DFT results

HfGaZn [Imma], on the lattice of HfGaAl / DFT-r2SCAN / intrinsic resistivity at 300 K 24 μΩ·cm
CaLaSi2 [Cmcm] / DFT-r2SCAN / formation energy per atom -0.7 eV/atom
ordered InP0.75As0.25 [Pmm2] / AM05 (remark: doubtful: it includes the strain energy of another functional's geometry) / formation energy per atom -0.2 eV/atom
MgAcSnBr [R-3m] / rVV10 / m_e* 0.47 m_0